{"compound": "Si0.5Ge0.5(100)-(2×1), with one H on each dimer atom", "system": "etch step (*Ge)GeF3 + HF(g) + H2O(g) → *GeH + GeF4(g) + H2O(g) (HF breaking the last Ge-Ge back bond, with H2O as the proton's relay; once the site has reacted with 2 HF), 1.22 nm² cell", "method": "r2SCAN+rVV10", "remark": "one random arrangement of the alloy", "minimum possible magnitude of the TS imaginary frequency [cm⁻¹]": 1032}
{"compound": "α-cristobalite SiO2(101) at a single-silanol coverage of 4.9 groups/nm²", "system": "etch step (*O)3Si(OH) + H3PO4(g) → (*O)2Si(OH)(OPO(OH)2) + *OH (H3PO4 breaking the Si-O back bond), 1.63 nm² cell", "method": "r2SCAN+rVV10", "remark": "so low a frequency is only rough", "lower bound on the magnitude of the TS imaginary frequency [cm⁻¹]": 67}
{"compound": "β-Si3N4 (0001) slab with 6.0 surface NH2 and 6.0 surface NH per square nanometer", "system": "etch step (*N)2(*NH)Si(NH2) + HCl(g) + H2O(g) → (*N)2(*NH)SiCl + H2O(g) + NH3(g) (HCl replacing NH2, with H2O as the proton's relay), 1.50 nm² cell", "method": "r2SCAN+rVV10", "remark": "the saddle covers only a later part of the step", "minimum possible magnitude of the TS imaginary frequency [cm⁻¹]": 171}
{"compound": "Si(100)-(2×1) surface with every surface dimer terminated by one H per atom", "system": "etch step (*O)(*Si)(*SiH)SiF + HF(g) + H2O(g) → (*O)(*Si)SiF2 + *SiH2 + H2O(g) (HF breaking the Si-Si dimer bond, with H2O as the proton's relay; O inserted in one of its back bonds), 1.18 nm² cell", "method": "r2SCAN+rVV10", "minimum possible magnitude of the TS imaginary frequency [cm⁻¹]": 52}
{"compound": "H/Ge(110) at a coverage of one H on every top-layer Ge atom", "system": "etch step (*Ge)(*GeH)GeF2 + HF(g) + H2O(g) → (*Ge)GeF3 + *GeH2 + H2O(g) (HF breaking the Ge-Ge chain bond, with H2O as the proton's relay; once the site has reacted with 1 HF), 1.36 nm² cell", "method": "r2SCAN+rVV10", "lower bound on the magnitude of the TS imaginary frequency [cm⁻¹]": 215}